Relaxed structures from a DFT study of these cases:
- C on O's site with added H near the interface of amorphous Al2O3 on bixbyite In2O3(001)
- C on O's site near the interface of amorphous Al2O3 on bixbyite In2O3(001)

They can include metastable forms and reference structures, such as a clean host or a free molecule. Learned potentials proposed many of the starting structures, and made any amorphous part.

A periodic cell (Al44CHIn48O137, charge +6, net moment 1 μB), relaxed in HSE06:
231
Lattice="10.1571 0 0 0 10.1571 0 0 0 26.5713" pbc="T T T"
O 1.602 1.129 0.036
O 6.489 3.962 0.204
O 3.904 9.564 0.318
O 1.99 4.57 0.461
In 2.753 7.899 0.643
In 10.117 5.07 0.686
In 0.173 9.771 0.921
In 7.914 2.674 0.984
In 5.239 5.414 1.036
In 7.49 7.762 0.987
In 5.333 0.592 1.188
In 2.72 2.734 1.256
O 9.311 1.177 1.979
O 3.896 6.847 2.092
O 6.252 9.088 2.089
O 0.764 6.33 2.167
O 4.183 4.122 2.346
O 1.669 9.072 2.296
O 8.827 4.085 2.378
O 6.72 6.305 2.406
O 8.964 8.651 2.356
O 6.585 1.729 2.558
In 2.463 5.377 2.749
O 3.801 1.328 2.79
O 1.628 3.423 3.079
In 7.804 0.071 3.2
In 9.87 2.554 3.474
In 5.496 7.701 3.517
In 0.292 7.789 3.492
In 5.153 2.799 3.578
In 2.587 10.141 3.834
In 7.883 5.237 3.851
O 4.043 8.675 4.741
O 8.68 1.215 4.774
O 1.26 1.47 4.765
O 6.599 3.743 4.766
O 9.149 6.724 4.793
O 6.873 9.088 4.762
O 2.022 5.696 4.878
O 6.34 6.455 5.127
O 1.261 8.858 5.102
O 9.403 3.906 5.225
In 1.917 3.438 5.252
O 4.038 3.438 5.498
In 2.701 7.441 5.946
O 3.657 0.946 5.999
H 4.146 2.617 6.014
In 0.025 0.332 6.056
In 5.475 9.832 6.089
In 7.865 2.659 6.194
In 5.447 4.986 6.231
In 7.762 7.694 6.189
In 0.05 5.563 6.277
C 3.018 0.37 6.938
O 6.397 1.304 7.089
O 9.127 9.056 7.138
O 1.377 3.998 7.217
O 4.088 6.306 7.217
O 1.957 0.849 7.45
O 3.499 9.433 7.42
O 1.296 6.841 7.505
O 9.283 1.665 7.561
O 6.697 4.018 7.591
O 8.664 6.287 7.554
O 6.332 8.658 7.604
In 7.808 0.13 8.438
In 2.533 5.426 8.535
In 0.461 2.781 8.807
In 9.95 7.789 8.803
In 5.716 2.613 8.906
In 4.973 7.707 8.902
In 7.776 5.235 9.191
In 2.64 0.15 9.517
O 3.999 1.827 9.821
O 6.859 1.232 9.945
O 9.092 3.673 9.873
O 6.485 6.787 9.926
O 1.367 8.691 9.882
O 8.772 9.197 9.928
O 1.697 4.177 9.957
O 3.658 6.425 9.974
O 1.209 1.438 10.289
O 6.381 4.048 10.339
O 9.237 6.433 10.307
O 4.191 9.163 10.27
In 5.236 0.542 11.438
In 7.841 2.732 11.378
In 2.713 2.789 11.399
In 0.149 4.946 11.396
In 5.311 5.604 11.427
In 2.7 7.814 11.416
In 7.787 7.791 11.395
In 0.112 10.003 11.398
O 4.146 4.093 12.231
O 6.343 9.153 12.239
O 9.207 1.397 12.389
O 1.257 6.493 12.363
O 1.807 9.359 12.513
O 6.437 1.849 12.626
O 1.372 3.729 12.74
O 8.775 4.171 12.67
O 6.848 6.375 12.661
O 4.073 6.888 12.718
O 9.155 8.754 12.681
O 3.654 1.381 12.764
In 7.714 0.15 13.486
In 2.712 5.354 13.513
In 4.948 2.8 13.896
In 10.005 2.814 13.973
In 0.442 7.723 13.961
In 5.499 7.78 14.04
In 7.893 5.352 14.244
In 2.511 0.19 14.287
O 3.839 4.322 14.869
O 8.911 7.013 14.943
O 6.985 8.994 14.895
O 4.146 9.163 14.94
O 1.091 1.639 15.122
O 6.735 3.624 15.084
O 1.965 6.563 15.146
O 8.678 1.203 15.185
O 5.821 1.309 15.155
O 0.942 9.266 15.199
O 6.084 6.158 15.296
O 9.371 4.221 15.387
Al 7.258 2.058 15.802
Al 4.765 0.241 16.048
Al 8.02 8.141 15.972
Al 10.101 0.3 16.092
O 3.349 1.271 16.239
Al 6.086 4.755 16.313
O 1.652 3.977 16.482
Al 3.229 4.772 16.453
Al 1.908 2.16 16.761
Al 0.06 4.782 16.814
Al 1.796 7.141 16.814
O 9.155 9.113 16.928
O 4.729 4.009 17.192
O 0.203 6.49 17.314
O 7.052 7.642 17.345
O 7.53 4.899 17.41
O 5.645 10.028 17.496
O 0.63 1.142 17.553
O 7.347 2.123 17.554
O 3.123 6.154 17.578
O 1.51 8.539 17.89
Al 9.885 8.16 18.314
O 9.818 3.958 18.418
Al 7.492 6.345 18.405
Al 5.895 8.482 18.43
O 2.462 2.843 18.523
Al 8.052 3.494 18.465
Al 6.557 0.889 18.694
Al 4.195 3.194 18.662
O 4.225 8.208 18.898
O 5.955 6.473 19.229
Al 2.619 8.771 19.226
Al 0.769 0.742 19.287
Al 3.902 6.418 19.312
O 5.035 1.807 19.409
O 8.8 6.995 19.426
Al 1.136 3.595 19.501
O 6.87 9.449 19.525
O 9.803 9.523 19.608
O 6.924 3.918 19.726
O 4.232 4.576 19.732
O 2.466 0.28 19.754
O 7.746 1.474 20.018
O 2.247 7.269 20.072
O 0.328 2.19 20.247
Al 5.935 5.265 20.6
Al 8.268 9.881 20.607
O 1.848 4.721 20.683
Al 3.948 1.019 20.776
Al 6.529 2.557 20.917
O 4.4 6.342 21.203
Al 8.518 6.841 21.219
Al 1.557 6.343 21.38
Al 3.651 4.246 21.52
O 3.117 2.441 21.566
O 5.565 1.218 21.735
Al 9.35 2.297 21.652
O 7.275 5.734 21.701
O 7.873 8.434 21.743
O 5.47 3.932 21.801
O 3.74 9.51 21.788
O 9.192 0.553 22.022
O 10.024 6.19 21.954
O 7.815 2.983 22.102
Al 3.989 7.746 22.151
O 0.253 3.382 22.662
O 2.36 7.295 22.718
O 1.51 0.976 23.045
Al 1.956 2.832 22.963
Al 6.92 4.251 23.031
Al 2.96 0.008 23.205
O 2.879 4.464 23.153
Al 6.908 8.374 23.245
Al 9.966 4.992 23.342
Al 0.024 0.063 23.367
Al 5.718 1.227 23.461
O 5.202 7.782 23.476
O 0.15 8.546 23.897
O 6.87 10.054 23.949
O 4.1 0.966 24.15
O 8.418 4.753 24.094
O 6.176 2.742 24.187
O 6.057 5.366 24.155
O 7.926 7.455 24.329
Al 1.747 7.65 24.392
O 0.879 5.81 24.575
O 2.536 9.3 24.65
O 9.516 0.99 24.801
O 1.785 3.046 24.794
Al 4.861 6.472 24.798
Al 2.457 4.793 25.038
Al 7.473 5.894 25.091
Al 7.91 0.343 25.305
O 3.147 6.805 25.316
Al 9.429 7.803 25.288
Al 0.492 2.172 25.556
Al 5.318 3.276 25.601
Al 3.226 0.519 25.704
O 4.196 4.651 25.686
O 6.033 6.816 26.209
O 8.59 9.133 26.248
O 0.852 8.029 26.296
O 8.729 6.386 26.404
O 6.96 1.139 26.491
O 4.23 2.024 26.512
O 9.621 3.206 26.481

A periodic cell (Al44CHIn48O137, charge +4, net moment 1 μB), relaxed in HSE06:
231
Lattice="10.1571 0 0 0 10.1571 0 0 0 26.5713" pbc="T T T"
O 1.606 1.089 0.001
O 6.552 3.991 0.148
O 1.983 4.478 0.238
O 3.897 9.459 0.315
In 0.082 5.027 0.823
In 2.712 7.76 0.834
In 0.234 9.784 1.006
In 7.926 2.682 1.06
In 5.312 5.393 1.128
In 7.582 7.741 1.052
In 5.311 0.568 1.177
In 2.752 2.771 1.193
O 9.357 1.212 2.049
O 1.172 6.356 2.09
O 6.316 9.093 2.074
O 4.238 4.038 2.253
O 3.997 6.788 2.259
O 8.874 4.141 2.402
O 6.775 6.324 2.44
O 9.066 8.629 2.414
O 1.729 9.107 2.376
O 3.724 1.304 2.542
O 6.55 1.733 2.578
O 1.617 3.454 2.872
In 7.83 0.099 3.199
In 2.667 5.257 3.191
In 10.02 2.659 3.541
In 0.475 7.707 3.535
In 5.501 7.778 3.534
In 5.005 2.669 3.683
In 2.686 0.098 3.897
In 7.87 5.251 3.886
O 8.738 1.28 4.743
O 6.53 3.745 4.742
O 4.023 8.723 4.75
O 1.757 6.295 4.841
O 9.114 6.797 4.764
O 6.803 9.235 4.797
O 1.316 1.572 4.911
O 3.78 4.208 4.965
O 6.332 6.537 5.119
O 1.23 9.041 5.141
O 9.305 4.02 5.2
O 4.124 1.399 5.258
In 2.6 2.821 5.878
In 10.137 0.342 5.997
In 7.878 2.723 6.07
In 5.341 5.044 6.07
In 0.152 5.6 6.149
In 2.663 7.73 6.118
In 7.725 7.794 6.115
In 5.254 10.004 6.104
O 6.536 1.388 7.077
O 9.104 9.097 7.146
O 1.413 4.026 7.226
O 4.065 6.258 7.28
O 9.333 1.686 7.543
O 6.784 4.238 7.457
O 8.691 6.366 7.518
O 3.501 9.16 7.521
O 1.26 6.854 7.595
O 6.315 8.793 7.563
O 2.964 1.924 7.94
In 7.745 0.143 8.367
In 2.494 5.439 8.54
In 5.962 2.775 8.648
C 3.874 2.262 8.741
In 4.817 7.827 8.715
In 9.842 7.775 8.734
In 0.397 2.842 8.776
In 7.72 5.352 9.094
In 2.457 10.063 9.096
O 6.355 6.897 9.833
O 6.727 1.29 9.929
O 3.797 1.799 9.936
O 9.009 3.72 9.857
O 1.2 8.642 9.944
O 8.655 9.227 9.91
O 1.633 4.16 10.035
O 3.567 6.495 10.005
O 1.167 1.333 10.17
O 6.324 4.119 10.31
O 9.116 6.476 10.344
O 4.004 9.251 10.315
In 7.753 2.75 11.339
In 5.21 5.755 11.293
In 7.66 7.837 11.316
In 0.006 10.024 11.3
In 5.167 0.498 11.397
H 4.881 3.444 11.388
In 0.035 4.976 11.371
In 2.622 7.865 11.412
In 2.397 2.63 11.491
O 4.216 3.89 11.938
O 6.221 9.135 12.272
O 9.133 1.428 12.368
O 1.129 6.512 12.444
O 6.319 1.853 12.606
O 6.739 6.398 12.626
O 8.993 8.84 12.629
O 1.622 9.306 12.594
O 8.695 4.161 12.665
O 3.951 6.809 12.729
O 3.549 1.349 12.775
O 1.285 3.763 12.801
In 7.593 0.153 13.498
In 2.55 5.397 13.561
In 0.26 7.877 13.832
In 4.87 2.667 13.994
In 9.915 2.763 13.992
In 5.456 7.714 14.03
In 7.819 5.331 14.208
In 2.472 0.116 14.314
O 3.727 4.206 14.72
O 8.874 6.994 14.888
O 6.949 8.924 14.898
O 4.115 9.096 14.93
O 1.037 1.547 15.103
O 6.674 3.552 15.103
O 5.83 1.187 15.165
O 8.646 1.152 15.184
O 6.042 6.083 15.281
O 0.954 9.129 15.283
O 9.294 4.186 15.373
O 2.282 6.333 15.404
Al 7.233 2.006 15.822
Al 7.995 8.093 15.986
Al 4.75 0.134 16.076
Al 10.094 0.238 16.108
O 3.343 1.225 16.181
Al 6.077 4.71 16.344
Al 3.116 4.863 16.338
O 1.593 3.903 16.42
Al 1.901 2.128 16.753
Al 0.009 4.712 16.803
Al 1.746 7.064 16.93
O 9.121 9.086 16.935
O 4.632 4.029 17.104
O 0.118 6.436 17.247
O 7.514 4.832 17.43
O 7.064 7.564 17.358
O 0.635 1.09 17.546
O 5.59 9.901 17.537
O 7.287 2.062 17.557
O 2.951 6.005 17.766
O 1.462 8.475 17.967
O 9.789 3.9 18.404
Al 7.562 6.285 18.433
Al 9.837 8.171 18.366
O 2.434 2.818 18.491
Al 8.026 3.4 18.506
Al 5.88 8.325 18.535
Al 4.162 3.205 18.617
Al 6.487 0.819 18.714
O 4.167 8.075 18.921
Al 0.757 0.727 19.3
O 6.087 6.525 19.32
Al 2.6 8.732 19.302
O 4.981 1.78 19.353
Al 3.67 6.325 19.423
O 8.856 6.977 19.45
Al 1.128 3.583 19.494
O 6.835 9.407 19.564
O 9.757 9.54 19.612
O 2.452 0.26 19.743
O 6.906 3.907 19.728
O 4.266 4.553 19.721
O 7.705 1.465 19.982
O 0.312 2.179 20.236
O 2.162 7.272 20.169
O 1.871 4.743 20.608
Al 5.942 5.28 20.619
Al 8.233 9.869 20.647
Al 3.952 1.001 20.771
Al 6.532 2.562 20.937
O 4.357 6.309 21.212
Al 8.533 6.821 21.261
O 3.117 2.428 21.52
Al 3.677 4.208 21.523
Al 1.572 6.294 21.502
O 5.572 1.208 21.718
Al 9.365 2.283 21.681
O 7.296 5.701 21.714
O 5.478 3.924 21.805
O 7.874 8.407 21.779
O 3.745 9.473 21.756
O 9.17 0.541 22.023
O 10.025 6.153 21.986
O 7.827 2.972 22.091
Al 4.009 7.717 22.215
O 0.259 3.392 22.61
O 2.388 7.285 22.784
O 1.496 0.932 22.929
Al 1.939 2.794 22.926
Al 6.942 4.229 23.074
O 2.825 4.459 23.08
Al 2.943 10.135 23.179
Al 6.932 8.325 23.32
Al 0.022 0.036 23.381
Al 9.973 4.969 23.39
Al 5.726 1.187 23.467
O 5.225 7.749 23.505
O 0.141 8.526 23.911
O 6.894 10.031 23.972
O 4.103 0.913 24.105
O 8.435 4.699 24.132
O 6.183 2.721 24.157
O 6.107 5.376 24.154
O 7.955 7.402 24.389
O 0.913 5.802 24.544
Al 1.772 7.64 24.488
O 2.514 9.302 24.62
O 1.763 2.977 24.707
O 9.52 1.001 24.775
Al 4.866 6.39 24.883
Al 2.441 4.737 25.04
Al 7.498 5.829 25.187
Al 7.936 0.341 25.344
Al 9.456 7.789 25.342
O 3.174 6.812 25.392
Al 0.498 2.163 25.589
Al 5.346 3.25 25.6
O 4.224 4.627 25.58
Al 3.233 0.443 25.715
O 6.076 6.757 26.258
O 0.885 8.032 26.298
O 8.625 9.137 26.283
O 4.254 1.982 26.424
O 6.978 1.16 26.505
O 9.626 3.192 26.517
O 8.806 6.349 26.466

A periodic cell (Al44CHIn48O137, charge +4, net moment 1 μB), relaxed in HSE06:
231
Lattice="10.1571 0 0 0 10.1571 0 0 0 26.5713" pbc="T T T"
O 1.587 1.083 0.017
O 6.528 3.967 0.184
O 1.971 4.486 0.259
O 3.876 9.45 0.332
In 0.06 5.025 0.824
In 2.693 7.75 0.838
In 0.217 9.778 1.022
In 7.908 2.669 1.079
In 5.282 5.38 1.127
In 7.561 7.731 1.063
In 5.291 0.558 1.19
In 2.73 2.766 1.204
O 9.337 1.2 2.077
O 1.142 6.342 2.11
O 6.294 9.08 2.094
O 4.216 4.033 2.282
O 3.973 6.778 2.268
O 8.856 4.132 2.424
O 9.045 8.619 2.438
O 1.709 9.096 2.399
O 6.751 6.311 2.455
O 3.7 1.294 2.552
O 6.528 1.716 2.599
O 1.603 3.438 2.901
In 7.802 0.083 3.216
In 2.643 5.247 3.198
In 5.488 7.755 3.549
In 9.995 2.652 3.556
In 0.458 7.698 3.55
In 4.98 2.652 3.7
In 2.677 0.084 3.91
In 7.843 5.234 3.901
O 8.701 1.273 4.762
O 6.51 3.722 4.761
O 9.098 6.779 4.778
O 4.011 8.698 4.76
O 6.786 9.211 4.824
O 1.286 1.555 4.926
O 1.747 6.286 4.854
O 3.762 4.173 5.005
O 6.314 6.507 5.145
O 9.277 4.003 5.226
O 1.224 9.033 5.167
O 4.109 1.361 5.259
In 2.567 2.793 5.895
In 10.102 0.324 5.989
In 7.85 2.708 6.098
In 5.324 5.011 6.099
In 2.667 7.716 6.13
In 7.713 7.765 6.136
In 5.231 9.973 6.138
In 0.137 5.586 6.158
O 6.528 1.349 7.119
O 9.106 9.074 7.149
O 1.395 4.043 7.232
O 4.046 6.238 7.29
O 6.739 4.178 7.486
O 8.685 6.344 7.536
O 3.532 9.124 7.535
O 9.356 1.662 7.555
O 1.234 6.876 7.578
O 6.326 8.757 7.585
O 2.933 1.832 7.869
In 7.76 0.091 8.392
In 2.442 5.509 8.57
C 3.711 2.5 8.69
In 6.016 2.68 8.738
H 3.62 3.596 8.659
In 0.423 2.832 8.798
In 4.842 7.796 8.762
In 9.861 7.774 8.766
In 7.726 5.327 9.118
In 2.585 10.135 9.125
O 9.017 3.69 9.848
O 3.894 1.98 9.893
O 6.366 6.851 9.868
O 1.274 8.694 9.893
O 8.704 9.203 9.921
O 6.78 1.214 9.966
O 1.612 4.21 10.023
O 3.574 6.51 10.007
O 1.262 1.359 10.155
O 6.364 4.086 10.291
O 9.154 6.453 10.342
O 4.079 9.284 10.319
In 5.221 5.634 11.347
In 7.692 7.804 11.349
In 0.082 10.028 11.308
In 7.786 2.756 11.367
In 0.069 4.973 11.414
In 2.67 7.888 11.422
In 5.201 0.513 11.456
In 2.553 2.748 11.494
O 4.064 4.094 12.166
O 6.288 9.139 12.273
O 9.186 1.416 12.351
O 1.209 6.503 12.428
O 6.394 1.845 12.624
O 6.778 6.365 12.629
O 9.074 8.806 12.623
O 1.676 9.324 12.592
O 8.713 4.166 12.678
O 4.021 6.909 12.72
O 3.607 1.359 12.758
O 1.276 3.735 12.788
In 7.678 0.146 13.483
In 2.706 5.348 13.488
In 4.913 2.779 13.895
In 0.343 7.823 13.86
In 9.944 2.784 14.005
In 5.481 7.756 14.031
In 7.839 5.346 14.234
In 2.493 0.151 14.325
O 3.766 4.218 14.825
O 8.895 7.014 14.896
O 6.975 8.965 14.895
O 4.136 9.136 14.936
O 1.047 1.562 15.119
O 6.695 3.598 15.092
O 8.65 1.181 15.179
O 5.793 1.27 15.155
O 6.051 6.125 15.287
O 2.223 6.34 15.349
O 0.972 9.144 15.281
O 9.319 4.213 15.386
Al 7.221 2.033 15.808
Al 8.005 8.114 15.982
Al 4.751 0.199 16.069
Al 10.104 0.253 16.112
O 3.314 1.215 16.238
Al 6.046 4.733 16.331
Al 3.111 4.892 16.355
O 1.599 3.926 16.474
Al 1.899 2.146 16.786
Al 0.024 4.748 16.819
Al 1.767 7.115 16.889
O 9.13 9.099 16.934
O 4.642 4.056 17.157
O 0.144 6.473 17.272
O 7.496 4.865 17.419
O 7.053 7.603 17.355
O 5.623 9.963 17.512
O 0.617 1.113 17.56
O 7.301 2.094 17.552
O 3.017 6.094 17.723
O 1.463 8.509 17.956
O 9.781 3.936 18.421
Al 7.5 6.308 18.427
Al 9.84 8.161 18.353
O 2.428 2.822 18.529
Al 8.017 3.45 18.488
Al 5.874 8.403 18.488
Al 4.155 3.22 18.641
Al 6.504 0.858 18.712
O 4.181 8.168 18.916
Al 0.743 0.73 19.308
O 5.982 6.501 19.265
Al 2.591 8.751 19.292
O 4.987 1.799 19.378
Al 3.796 6.388 19.381
O 8.803 6.984 19.443
Al 1.113 3.589 19.513
O 6.834 9.427 19.555
O 9.753 9.53 19.619
O 6.895 3.919 19.73
O 2.436 0.27 19.766
O 4.232 4.567 19.751
O 7.703 1.471 20.002
O 2.2 7.269 20.142
O 0.294 2.182 20.245
Al 5.92 5.279 20.627
Al 8.227 9.875 20.646
O 1.841 4.725 20.661
Al 3.941 1.006 20.781
Al 6.516 2.566 20.938
O 4.386 6.345 21.216
Al 8.517 6.833 21.253
O 3.105 2.424 21.546
Al 3.649 4.209 21.534
Al 1.562 6.316 21.463
O 5.561 1.212 21.733
Al 9.346 2.289 21.683
O 7.277 5.719 21.707
O 5.463 3.928 21.816
O 7.857 8.416 21.782
O 3.737 9.484 21.776
O 9.159 0.544 22.034
O 10.015 6.175 21.974
O 7.809 2.981 22.099
Al 4.001 7.729 22.219
O 0.243 3.392 22.628
O 2.374 7.281 22.772
Al 1.927 2.797 22.947
O 1.482 0.937 22.962
Al 6.923 4.231 23.077
O 2.841 4.444 23.122
Al 2.933 10.143 23.193
Al 6.916 8.334 23.323
Al 0.005 0.04 23.39
Al 9.965 4.983 23.377
Al 5.711 1.193 23.478
O 5.209 7.756 23.525
O 0.133 8.53 23.927
O 6.878 10.034 23.986
O 4.092 0.915 24.129
O 8.425 4.717 24.126
O 6.171 2.723 24.178
O 6.092 5.377 24.166
O 7.941 7.418 24.399
O 0.898 5.81 24.548
Al 1.761 7.631 24.474
O 2.51 9.29 24.627
O 1.744 2.981 24.733
O 9.5 0.995 24.793
Al 4.856 6.4 24.887
Al 2.435 4.74 25.049
Al 7.49 5.843 25.179
Al 7.918 0.334 25.358
O 3.156 6.801 25.392
Al 9.447 7.792 25.353
Al 0.479 2.158 25.6
Al 5.331 3.241 25.62
O 4.22 4.628 25.623
Al 3.216 0.433 25.727
O 6.065 6.755 26.271
O 0.869 8.034 26.321
O 8.61 9.133 26.304
O 4.235 1.975 26.446
O 6.962 1.145 26.528
O 9.61 3.181 26.542
O 8.79 6.347 26.473

A periodic cell (Al44In48O138), relaxed in r2SCAN:
230
Lattice="10.1571 0 0 0 10.1571 0 0 0 26.5713" pbc="T T T"
O 6.568 4.043 0.103
O 1.96 4.533 0.179
O 3.88 9.439 0.326
In 2.664 7.732 0.896
In 0.101 4.96 1.003
In 7.91 2.678 1.085
In 5.311 5.449 1.137
In 7.603 7.738 1.124
In 0.208 9.799 1.055
In 5.272 0.557 1.246
In 2.681 2.793 1.17
O 9.326 1.214 2.081
O 4.169 4.074 2.145
O 1.195 6.423 2.112
O 6.315 9.098 2.125
O 4.002 6.79 2.282
O 8.784 4.138 2.442
O 9.077 8.629 2.449
O 1.723 9.127 2.382
O 3.636 1.369 2.548
O 6.555 1.755 2.528
O 6.775 6.31 2.476
O 1.385 3.625 2.645
In 7.817 0.102 3.317
In 2.649 5.242 3.272
In 5.02 2.818 3.573
In 0.49 7.735 3.631
In 5.535 7.731 3.64
In 9.977 2.667 3.651
In 2.648 0.105 3.938
In 7.841 5.229 4.008
O 1.326 1.693 4.811
O 6.51 3.725 4.76
O 9.145 6.773 4.793
O 4.027 8.667 4.757
O 6.879 9.082 4.844
O 5.088 1.196 4.856
O 8.731 1.246 4.85
O 3.702 4.067 4.9
O 1.756 6.308 4.875
O 6.341 6.43 5.217
O 1.254 9.079 5.189
O 9.231 3.994 5.258
O 3.795 1.082 5.586
In 0.146 0.471 6.211
In 7.739 2.639 6.198
In 2.594 2.75 6.195
In 5.27 4.901 6.178
In 0.164 5.553 6.218
In 2.685 7.742 6.205
In 7.812 7.728 6.215
In 5.335 9.777 6.27
O 6.345 1.285 7.239
O 4.096 6.32 7.227
O 9.207 9.095 7.196
O 1.299 4.051 7.254
O 6.74 4.089 7.538
O 1.709 1.266 7.577
O 9.113 1.719 7.628
O 8.749 6.308 7.56
O 1.341 6.805 7.648
O 3.67 9.1 7.576
O 6.474 8.645 7.681
In 7.772 0.157 8.439
In 2.655 5.273 8.494
In 0.484 2.668 8.787
In 5.513 2.688 8.752
In 4.873 7.747 8.799
In 9.956 7.768 8.78
In 2.683 0.139 9.089
In 7.758 5.221 9.094
O 3.982 1.739 9.922
O 9.111 3.657 9.877
O 6.423 6.798 9.874
O 1.336 8.745 9.901
O 6.775 1.286 9.958
O 1.702 4.117 10.006
O 3.63 6.387 10.01
O 8.73 9.203 9.96
O 6.36 4.052 10.303
O 9.19 6.426 10.339
O 4.094 9.157 10.332
O 1.248 1.349 10.362
In 5.196 0.538 11.331
In 7.778 2.711 11.285
In 0.132 4.881 11.324
In 5.262 5.592 11.314
In 2.689 7.838 11.334
In 7.733 7.784 11.303
In 0.122 9.991 11.321
In 2.664 2.673 11.368
O 4.129 4.035 12.188
O 6.285 9.135 12.241
O 9.184 1.377 12.386
O 1.233 6.436 12.356
O 6.42 1.822 12.644
O 6.809 6.367 12.638
O 8.753 4.122 12.665
O 4.034 6.882 12.712
O 9.1 8.764 12.666
O 1.683 9.203 12.681
O 1.362 3.656 12.782
O 3.62 1.319 12.861
In 7.678 0.144 13.428
In 2.731 5.281 13.402
In 0.412 7.744 13.826
In 9.984 2.744 13.941
In 4.929 2.769 13.852
In 5.511 7.766 13.949
In 7.89 5.328 14.183
In 2.551 0.095 14.295
O 3.885 4.325 14.839
O 8.935 6.996 14.916
O 6.977 8.989 14.886
O 4.152 9.082 15.024
O 1.071 1.452 15.116
O 6.733 3.6 15.079
O 8.685 1.147 15.205
O 5.798 1.291 15.196
O 6.12 6.184 15.286
O 2.119 6.319 15.25
O 9.371 4.187 15.383
O 1.111 8.941 15.452
Al 7.261 2.03 15.786
Al 7.998 8.104 15.945
Al 4.767 0.205 16.08
Al 10.14 0.208 16.111
Al 6.01 4.747 16.247
O 3.342 1.217 16.322
Al 3.099 4.99 16.303
O 1.649 3.93 16.461
Al 1.725 7.369 16.668
Al 1.909 2.138 16.773
Al 0.091 4.811 16.765
O 9.13 9.086 16.925
O 4.641 4.104 17.163
O 0.19 6.539 17.256
O 7.471 4.894 17.374
O 7.05 7.648 17.352
O 7.336 2.106 17.55
O 5.644 9.989 17.528
O 0.606 1.124 17.557
O 3.042 6.262 17.597
O 1.448 8.584 17.997
Al 9.851 8.134 18.339
Al 8.023 3.513 18.418
O 9.793 3.99 18.381
Al 7.471 6.325 18.384
O 2.42 2.82 18.534
Al 5.873 8.434 18.479
Al 4.145 3.23 18.599
Al 6.535 0.876 18.705
O 4.19 8.227 18.953
O 5.955 6.511 19.232
Al 0.73 0.719 19.291
Al 3.792 6.422 19.301
Al 2.583 8.768 19.308
O 5.005 1.831 19.379
O 8.781 6.971 19.421
Al 1.092 3.597 19.477
O 6.831 9.433 19.571
O 9.736 9.521 19.627
O 6.908 3.932 19.7
O 4.205 4.591 19.707
O 2.427 0.292 19.783
O 7.706 1.465 20.024
O 2.193 7.261 20.12
O 0.272 2.187 20.212
O 1.818 4.728 20.625
Al 5.906 5.293 20.597
Al 8.222 9.872 20.656
Al 3.94 1.017 20.77
Al 6.5 2.577 20.91
O 4.382 6.357 21.192
Al 8.511 6.83 21.229
O 3.1 2.44 21.526
Al 3.63 4.23 21.488
Al 1.565 6.313 21.457
Al 9.316 2.294 21.644
O 5.558 1.221 21.728
O 7.265 5.724 21.678
O 5.444 3.939 21.775
O 7.862 8.409 21.784
O 3.74 9.495 21.761
O 10.006 6.175 21.946
O 9.151 0.554 22.031
O 7.788 2.995 22.079
Al 4.005 7.737 22.206
O 0.221 3.4 22.583
O 2.365 7.317 22.748
O 1.479 0.941 22.931
Al 1.907 2.813 22.912
Al 6.91 4.236 23.073
O 2.8 4.488 23.058
Al 2.932 10.151 23.183
Al 6.931 8.311 23.338
Al -0.001 0.052 23.389
Al 9.948 4.989 23.364
Al 5.722 1.19 23.475
O 5.211 7.771 23.509
O 0.114 8.543 23.916
O 6.893 10.028 23.97
O 4.099 0.916 24.113
O 6.157 2.742 24.146
O 8.419 4.695 24.118
O 6.108 5.41 24.131
O 7.954 7.379 24.401
O 0.884 5.846 24.488
Al 1.75 7.649 24.476
O 2.512 9.301 24.613
O 1.725 3.002 24.684
O 9.489 1.018 24.773
Al 4.853 6.386 24.878
Al 2.426 4.788 25.018
Al 7.488 5.797 25.235
O 3.15 6.791 25.343
Al 7.916 0.34 25.366
Al 9.448 7.767 25.371
O 4.219 4.617 25.533
Al 0.473 2.181 25.585
Al 5.333 3.238 25.621
Al 3.226 0.434 25.733
O 6.06 6.781 26.247
O 0.882 8.041 26.285
O 8.608 9.136 26.294
O 4.232 1.978 26.431
O 1.587 1.091 26.542
O 6.919 1.187 26.469
O 9.607 3.195 26.528
O 8.803 6.333 26.501
